SevenNet-l3i5 (machine-learned potential) run on Ga3Al2P4As (R3m) (remark: without LO-TO splitting) finished: highest optical phonon frequency at Γ = 409 cm^-1
BLYP run on MnSnO4 (P2/m), neutral Mn vacancy, 24-atom cell finished: total spin magnetic moment of the cell = 5 μ_B, largest local spin magnetic moment μ_spin = 2.531 μ_B
PET-OMAD-S (machine-learned potential) run on GaAlNAs (R3m), neutral nitrogen vacancy, 28-atom simulation cell, with respect to the elemental phases finished: formation energy = 1.39 eV
SCAN run on In4GaSb2As3 (Cm) (remark: doubtful: it includes the strain energy of another functional's geometry) finished: energy of mixing ΔE_mix (reference states: In4GaAs5 and In4GaSb5, both in space group Imm2) = 23.96 meV atom⁻¹
MACE-MPA-0 (machine-learned potential) run on MgPbTi2O6 (I4mm) finished: volume per atom = 14.0 Å³/atom
PBE+D3 run on Ga2SeS (P3m1), atomically thin sheet, 1 monolayer (remark: doubtful) finished: me* = 0.19 mₑ
DFT-PBEsol run on TiTaCo2Si2 (Pmn21), (100) surface, 7.3 Å film finished: workfunction = 4.62 eV
DFT-r2SCAN run on TaSiC2 (P3m1) (remark: doubtful: the average over energy may be far from the value at the Fermi level itself, and can even change the other way) finished: DOS within ~0.4 eV of EF = 0.216 states/eV per atom
DFT-PBEsol run on YLuB4C4 (P4/m) finished: volume per atom = 9.7 Å³/atom
PET-OMat-S (machine-learned potential) run on LiPbOI (C2/m), neutral iodine vacancy, 24-atom simulation cell, with respect to the elemental phases finished: formation energy = 2.51 eV
WC run on Nb3SnSe8, atomically thin sheet finished: workfunction = 5.14 eV
PET-MAD-S 1.6 (machine-learned potential) run on In4Al4P4SbAs3 (R3m) finished: K0 = 64 GPa